Formula & Case & Method & Remark & Stable charge state q at EF = EV (amorphous InGaZnO4) [e] & q(EF = E_CBM), a-InGaZnO4 [e] \\
\hline
an O vacancy near the interface of amorphous SiO2 on amorphous InGaZnO4 (model 2) & 5.7 Å into the amorphous SiO2 from interface 1 & TASK & one site in one model; shallow levels aren't counted & 2 & 0.00 \\
O vacancy next to 2 substitutional N on 2 neighboring O sites, near the interface of amorphous Al2O3 on amorphous InGaZnO4 & 1.2 Å from interface 1 on the amorphous Al2O3 side & TASK & one site in one model; shallow levels aren't counted; the defect moves or rebonds away from this site; includes a wider rearrangement of the stack & 4 & 0.00 \\